First-principles data

When orthorhombic AlGaBP3 (Imm2) is calculated with DFT-PBEsol, the electron effective mass is 0.34 m₀.